At the HSE06 ΔSCF on r2SCAN geometries level, an O atom (of a hydroxyl; neighbours Zn at 1.97 Å (which has 5 O), In at 2.13 Å (6 O); H at 0.984 Å; 0.98 Å from the defect) at interstitial H (charge +1; as a hydroxyl; nearest metals Zn at 2.3 Å, In at 2.6 Å, Ga at 2.6 Å, Zn at 2.7 Å and In at 3.0 Å) in amorphous InGaZnO4 generated with a cooling rate of 270 K/ps (remark: a learned potential made the glass; without the cell's charged background, about 0.2 eV higher per unit of positive charge) shows a XPS chemical shift ΔE_b of the O 1s level relative to its mean in the defect-free film of 0.33 eV.